Formula & Case & Method & Remark & Thermochemical threshold energy at 0 K [eV] \\
\hline
the gas-phase dissociative electron attachment e⁻ + Ru(OH)4 → Ru(OH)3 + OH⁻ & - & PBE0-D3(BJ)//ωB97X-D3(BJ) & not checked against measurements & 1.20 \\
the gas-phase dissociative ionization e⁻ + AlEt2Cl → AlEtCl + C2H5⁺ + 2 e⁻ & - & r2SCAN-D4//ωB97X-D3(BJ) & not checked against measurements & 11.24 \\
gas-phase dissociative electron attachment e⁻ + TiCp(NH2) → TiCp + NH2⁻ & - & PBE0-D3(BJ)//ωB97X-D3(BJ) & not checked against measurements; a ground state's spin is unsure & 3.60 \\
gas-phase dissociative electron attachment e⁻ + Ta(NtBu)H3 → Ta(NtBu)H2⁻ + H & - & CCSD(T)//ωB97X-D3(BJ) & not checked against measurements; a ground state's spin is unsure & 2.59 \\
reaction GeHBr(g) + e⁻ → GeBr⁻(g) + H(g) & - & CCSD(T)//ωB97X-D3(BJ) & not checked against measurements & 1.38 \\
CrBr⁺ + Br + 2e⁻ channel in electron ionization of gaseous CrBr2 & - & PBE0-D3(BJ)//ωB97X-D3(BJ) & not checked against measurements & 11.42 \\
gas-phase dissociative ionization e⁻ + BH3(NCMe) → BH3⁺ + MeCN + 2 e⁻ & NCMe: acetonitrile & ωB97M-V//ωB97X-D3(BJ) & not checked against measurements & 12.70 \\
dissociative (e,2e) ionization of gas-phase SiF3(SH) to SH⁺ and neutral SiF3 & - & ωB97M-V//ωB97X-D3(BJ) & not checked against measurements & 14.58 \\
gas-phase dissociative ionization e⁻ + SnMe3Ph → SnMe3⁺ + Ph + 2 e⁻ & - & PBE0-D3(BJ)//ωB97X-D3(BJ) & not checked against measurements & 9.59 \\
the gas-phase dissociative ionization e⁻ + GaH3(C2H4) → GaH2(C2H4) + H⁺ + 2 e⁻ & - & PBE0-D3(BJ)//ωB97X-D3(BJ) & not checked against measurements & 16.38 \\
gas-phase reaction e + WHF2 → WF2 + H⁺ + 2e & - & r2SCAN-D4//ωB97X-D3(BJ) & not checked against measurements; a ground state's spin is unsure & 16.54 \\
gas-phase reaction e + Si(SiH3)F3 → Si(SiH3)F2 + F⁺ + 2e & - & PBE0-D3(BJ)//ωB97X-D3(BJ) & not checked against measurements & 24.00 \\
gas-phase dissociative electron attachment e⁻ + ZnEtI → ZnI⁻ + C2H5 & - & ωB97M-V//ωB97X-D3(BJ) & not checked against measurements & 0.48 \\
reaction MoO2Br2(g) + e⁻ → MoOBr2⁻(g) + O(g) & - & B2GP-PLYP-D3(BJ)//ωB97X-D3(BJ) & not checked against measurements & 4.28 \\
gas-phase dissociative ionization e⁻ + nPrCHO → nPr⁺ (rearranged) + HCO + 2 e⁻ & parent molecule: butanal & PBE0-D3(BJ)//ωB97X-D3(BJ) & - & 10.68 \\
the gas-phase ion-pair formation e⁻ + Te(SiH3) → Te⁻ + SiH3⁺ + e⁻ & - & r2SCAN-D4//ωB97X-D3(BJ) & not checked against measurements & 9.01 \\